{"compound": "Fe2Ni5Pd2", "space_group": "C2/m", "method": "r2SCAN", "calculated band gap [eV]": 0.00}
{"compound": "Tl2GeTeO6", "space_group": "No. 146", "method": "HSE06", "calculated band gap [eV]": 3.19}
{"compound": "ordered Rb0.4Li0.6I", "space_group": "No. 12", "method": "HSE06", "calculated band gap [eV]": 4.97}
{"compound": "YAg3Se3", "space_group": "No. 148", "method": "HSE06", "calculated band gap [eV]": 1.61}